BN (F-43m), vacancy of B next to a vacancy of N, charge +1, spin 1/2, about Cs symmetry, nucleus: B with 4 N at 1.52 to 1.59 Å, 1.52 Å from the atom with the most spin by DD-PBE0 on HSE06 geometries => isotropic ¹¹B hyperfine coupling constant -17.8 MHz, axial part b of the boron-11 hyperfine tensor (where A∥ = a + 2b) 2.53 MHz, boron-11 quadrupole coupling constant (QCC) 0.43 MHz, net unpaired spin inside the atomic Voronoi polyhedron -0.008 electrons